First-principles data

ordered Sc0.2In0.8N (I4/m), (100) slab, 14.6-Å-thick slab | DFT (PBEsol) | electron affinity χ 4.33 eV
ordered W0.5Mo0.5SSe (Pmc2_1), ultrathin sheet, 2-layer-thick film | vdW-DF3-opt2 | electron affinity χ 4.27 eV
La2 O6 U1 (P-3m1), (11-20) slab, 5.9-Å-thick slab | r2SCAN+rVV10 | electron affinity χ 3.77 eV
ordered Ga0.25Al0.75As0.5Sb0.5 (P3m1), (11-20) slab, 8.3-Å-thick slab | MS1 | electron affinity χ 3.70 eV
As1 Na1 S2 (C2/c), (001) slab, 8.2-Å-thick slab | r2SCAN meta-GGA | electron affinity χ 3.86 eV
Au1 Cd1 Cs2 O1 (P2_1/m), (010) slab, 4.9-Å-thick slab | DFT (PBEsol) | electron affinity χ 1.71 eV
Cd1 Pb2 S1 Te2 (P-3m1), (11-20) slab, 6.5-Å-thick slab | HSE06 hybrid DFT | electron affinity χ 3.86 eV
As2 Au1 Cs5 (R-3m), (11-20) slab, 15.3-Å-thick slab | DFT (PBEsol) | electron affinity χ 1.73 eV